According to r²SCAN, Ge8Ir8K3NaZn4 (space group P4mm) (element: Ge) has a mean screening shift of the Ge 3d5/2 core level of -0.22 eV.